Calculated properties

Crystal  Symmetry  System  Method  Volume-normalized absorption cross-section of a small spherical particle in water, averaged over λ = 400–700 nm [μm² per μm³]  Volume-normalized absorption cross-section of a small spherical particle in water, averaged over λ = 700–1350 nm [μm² per μm³]  Imaginary part of the interband dielectric function averaged over 800–2500 nm
Sc5MgIn3  No. 193  wavelength: 633, thickness: 10  PBEsol  18.6  6.2  35.3